DFT results

Crystal; Space group; System; Functional; Remark; Mean distance from the Al site to its first shell of neighbours [Å]
Al4NP2As; Pm; on the lattice of Ga4NP2As; DFT-PBEsol; doubtful: the result may have an error that comes from the set-up or the analysis; 2.238